Task: estimate the r2SCAN result for La5Ni2Cu5 intermetallic in Cmcm.
Answer: cell volume per atom 22.3 Å³ per atom

Task: estimate the r2SCAN+rVV10 result for stannite Cu2HgGeTe4.
Answer: cell volume per atom 28.2 Å³ per atom